Calculated properties

Compound & Symmetry & Case & Functional & Remark & Surface energy γ [J/m^2] & measured \\
\hline
Rh$_5$Ge$_2$Si(100) slab & #55 & thickness t = 8.1 Å & HSE & doubtful: it includes the strain energy of another functional's geometry & 1.9 & - \\
Ca2MgS3 & Immm & (100) surface, 11.6 Å film & r²SCAN+D3(BJ) & - & 1.2 & - \\
PbSnSSe & R3m & (11-20) surface, 6.3 Å film & r²SCAN+rVV10 & doubtful: the cells may differ in a second way, such as a distortion that only some of them made, so their differences needn't come from the stated change & 0.5 & - \\
Ca$_2$GeP$_2$(100) slab & #36 & thickness t = 3.8 Å & MACE-MPA-0 (machine-learned potential) & - & 0.6 & - \\
ZrMoN$_2$(010) slab & #62 & thickness t = 6.1 Å & GGA-PBEsol & - & 2.5 & - \\
LaO$_2$(100) slab & #71 & thickness t = 11.1 Å & SevenNet-0+D3(BJ) (machine-learned potential) & - & 1.2 & - \\
HfNb$_2$Sn(100) slab & #11 & thickness t = 8.5 Å & GGA-PBEsol & - & 2.2 & - \\
Cd$_4$MnS$_4$Se(100) slab & #82 & thickness t = 9.2 Å & r²SCAN & - & 0.7 & - \\
SrCaZn2Si2 & P-3m1 & (11-20) surface, 4.2 Å film & HSE & doubtful: it includes the strain energy of another functional's geometry & 1.0 & - \\
BaAg$_2$GaGe(100) slab & #129 & thickness t = 4.5 Å & HSE & doubtful: it includes the strain energy of another functional's geometry & 0.7 & - \\
Mn2B & Fddd & (010) surface, 5.3 Å film & PET-OMat-S (machine-learned potential) & - & 3.0 & - \\
C40 niobium disilicide(0001) slab & - & thickness t = 8.8 Å & GGA-PBEsol & - & 2.5 & - \\
CrRh$_2$(10$\bar{1}$0) slab & #194 & thickness t = 4.6 Å & GGA-PBEsol & doubtful & 2.8 & - \\
Ti$_2$MoAu(110) slab & #225 & thickness t = 8.9 Å & EAM (force field) & - & 1.3 & - \\
MgZn$_5$O$_6$(100) slab & #12 & thickness t = 6.4 Å & rigid-ion Morse (force field) & - & 1.0 & - \\
YRh$_2$PdGa$_4$(11$\bar{2}$0) slab & #166 & thickness t = 8.4 Å & PET-MAD-S 1.6 (machine-learned potential) & - & 1.5 & - \\
CoPt$_2$Ge$_4$(010) slab & #12 & thickness t = 8.3 Å & SevenNet-l3i5 (machine-learned potential) & - & 0.9 & - \\
Rb$_2$CdF$_4$(001) slab & #139 & thickness t = 13.8 Å & sX-LDA & doubtful: it includes the strain energy of another functional's geometry & 0.3 & - \\
InGaAl2N4 & C2/m & (010) surface, d_slab = 6.0 Å & r²SCAN+D4 & - & 2.4 & - \\
InSn & P-6m2 & (11-20) surface, 4.9 Å film & optPBE-vdW & doubtful: it includes the strain energy of another functional's geometry & 0.4 & - \\
Ag$_8$Al(001) slab & #139 & thickness t = 4.1 Å & r²SCAN & - & 1.0 & - \\
Cd$_3$Zn$_2$S$_3$Se$_2$(100) slab & #44 & thickness t = 6.0 Å & HISS & doubtful: it includes the strain energy of another functional's geometry & 0.4 & - \\
MgRuO$_4$(001) slab & #13 & thickness t = 7.6 Å & optB86b-vdW & doubtful: it includes the strain energy of another functional's geometry & 1.4 & - \\
BaIrNiSi2 & I-4m2 & (100) surface, 6.0 Å film & r²SCAN+rVV10 & - & 1.4 & - \\
CdHgSe$_2$(010) slab & #8 & thickness t = 8.7 Å & HISS & doubtful: it includes the strain energy of another functional's geometry & 0.3 & - \\
theta-aluminum(III) oxide(100) slab & - & thickness t = 11.5 Å & r²SCAN & - & 0.8 & Al2O3 (phase not stated): mean surface energy 0.905 J/m² (polycrystal) \\
InAl$_2$As$_3$(100) slab & #31 & thickness t = 8.2 Å & HSE & - & 0.7 & - \\
Sc4FeZn3 & P4/mmm & (110) surface, 4.5 Å film & HSE & doubtful: it includes the strain energy of another functional's geometry & 1.5 & - \\
CeNi$_2$P$_2$(100) slab & #139 & thickness t = 7.8 Å & r²SCAN & doubtful: it includes the strain energy of another functional's geometry & 1.5 & - \\
Ru4AuAl5 & P4/mmm & (101) surface, 8.9 Å film & r²SCAN & - & 2.5 & - \\
RhNbO$_4$(010) slab & #13 & thickness t = 17.1 Å & DFT-LDA & doubtful: it includes the strain energy of another functional's geometry & 1.9 & - \\
FePd$_2$Cu(100) slab & #139 & thickness t = 9.7 Å & DFT-LDA & doubtful: it includes the strain energy of another functional's geometry & 2.2 & - \\